Calculated properties

* β-phase Ga2O3 (C2/m) at a doping level of 1.6×10²¹ cm⁻³ (W substituting for 4.17% of the Ga atoms), r2SCAN cell dimensions of the dopant-free crystal, periodic neutral dopants on 6-coordinate sites with O ligands, local point group m, spin-orbit effects excluded: LAK on r²SCAN geometries (remark: not checked against measurements; dopant states pin the Fermi level, so the carrier count is an estimate) dopant scattering strength for electrons 1.21 eV from the band edge at scattering vector 0.67 Å⁻¹, as rms matrix element times cell volume 48 eV Å³